Computed values

| crystal | space group | functional | result |
|---|---|---|---|
| Ra2NbF8 | Cm | r2SCAN shifted to the HSE06 gap | refractive index at long wavelengths 1.59; electronic permittivity 2.53; refractive index at 589 nm 1.60; birefringence at long wavelengths 0.014; birefringence at 589 nm 0.016; onset of direct absorption at 1 per μm 3.76 eV |
| Na₄RuH₆ | No. 167 | r2SCAN shifted to the HSE06 gap | refractive index at long wavelengths 1.84; electronic permittivity 3.40; refractive index at 589 nm 1.90; birefringence at long wavelengths 0.013; birefringence at 589 nm 0.015; Abbe number 20 |
| Na2Li2SrBi2 | R-3m | r2SCAN shifted to the HSE06 gap + SOC | refractive index at long wavelengths 3.23; electronic permittivity 10.5; refractive index at 589 nm 4.04; birefringence at long wavelengths 0.139; birefringence at 589 nm 0.137; onset of direct absorption at 1 per μm 0.69 eV |
| Fe₁₅O₁₆ | No. 1 | r2SCAN+U shifted to the HSE06 gap | refractive index at long wavelengths 2.30; electronic permittivity 5.29; refractive index at 589 nm 2.10; birefringence at long wavelengths 0.145; birefringence at 589 nm 0.595; onset of direct absorption at 1 per μm 1.74 eV |
| In₂Po₅ | No. 12 | r2SCAN+rVV10 shifted to the HSE06 gap | refractive index at long wavelengths 4.22; electronic permittivity 17.8; refractive index at 589 nm 4.61; birefringence at long wavelengths 1.040; birefringence at 589 nm 0.304; onset of direct absorption at 1 per μm 0.94 eV |
| cobalt(III) phosphate (CoPO₄) | No. 33 | r2SCAN+U shifted to the HSE06 gap | refractive index at long wavelengths 1.71; electronic permittivity 2.92; refractive index at 589 nm 1.79; birefringence at long wavelengths 0.095; birefringence at 589 nm 0.129; Abbe number 9.2 |
| YAgTeS | No. 166 | r2SCAN+rVV10 shifted to the HSE06 gap | refractive index at long wavelengths 2.81; electronic permittivity 7.92; refractive index at 589 nm 3.13; birefringence at long wavelengths 0.079; birefringence at 589 nm 0.085; onset of direct absorption at 1 per μm 2.73 eV |
| alpha-magnesium pyrovanadate | No. 14 | r2SCAN shifted to the HSE06 gap | refractive index at long wavelengths 2.00; electronic permittivity 3.99; refractive index at 589 nm 2.05; birefringence at long wavelengths 0.069; birefringence at 589 nm 0.078; Abbe number 25 |